amorphous InGaZnO4 (cooled at 270 K/ps), Ga atom (bonded to 4 O at 1.82 to 1.86 Å), defect-free, quenched sample 5
functional: LAK on r²SCAN geometries
remark: such values missed their lab check; a learned potential made the glass
nuclear quadrupole coupling constant C_Q of ⁷¹Ga: 15.3 MHz